1. CdIn4I2Br4 [P4/mnc]: an optimally tuned hybrid (PBE-based, with a spin-orbit correction) calculated difference between the minimum direct gap and the fundamental gap with the optimally tuned hybrid functional 0.00 eV
2. Cs4HgP2 [R-3m]: r²SCAN+rVV10 volumetric mass density 4.31 g/cm3, decomposition energy (negative if stable) -58 meV atom⁻¹, energy of cohesion 2.06 eV atom⁻¹
3. Dy3Hg3Sn2 [Cmcm]: a learned potential, Reuss's bound at 300 K, on a structure that the potential relaxed and DFT didn't Reuss-averaged bulk modulus BR at 300 K (ML potential) 65.1 GPa
4. Pt2CdZn [I4/mmm]: DFT (r2SCAN) net magnetic moment μ 0.00 μ_B/atom